rVV10 run on hexagonal Sc5Si3 (No. 193), neutral V_Sc (8-fold site), simulation box of 32 atoms finished: D(E) averaged from about 0.4 eV below to about 0.4 eV above E_F = 0.668 states/eV per atom
r²SCAN run on DyCoGa5 (P4/mmm) (remark: doubtful: the cells may be in different spin or electronic states, so their differences needn't come from the stated change) finished: D(E) averaged from about 0.4 eV below to about 0.4 eV above E_F = 0.784 states/eV per atom, spin polarization around the Fermi energy = -64.08 %, largest single-site spin moment (m_max) = 4.858 Bohr magnetons
r²SCAN run on orthorhombic TiAuZnGa (No. 47), Cu_Zn, 1 of 8 replaced finished: D(E) averaged from about 0.4 eV below to about 0.4 eV above E_F = 0.579 states/eV per atom
mBEEF run on hexagonal Pd2Ag7 (No. 189) finished: D(E) averaged from about 0.4 eV below to about 0.4 eV above E_F = 0.288 states/eV per atom
rev-vdW-DF2 run on orthorhombic La5Pd2Al (No. 69) finished: D(E) averaged from about 0.4 eV below to about 0.4 eV above E_F = 1.181 states/eV per atom
TM run on hexagonal ordered Ta0.5Nb0.5WS4 (No. 187), neutral V_W, simulation box of 48 atoms finished: D(E) averaged from about 0.4 eV below to about 0.4 eV above E_F = 0.493 states/eV per atom
rVV10 run on hexagonal Ti5Si3 (pentatitanium trisilicide) (No. 193), Sb_Si, 1 of 18 replaced finished: D(E) averaged from about 0.4 eV below to about 0.4 eV above E_F = 0.752 states/eV per atom
GGA-PBEsol run on BaPd2Al (R-3m), neutral Ba vacancy, 52-atom cell finished: D(E) averaged from about 0.4 eV below to about 0.4 eV above E_F = 0.460 states/eV per atom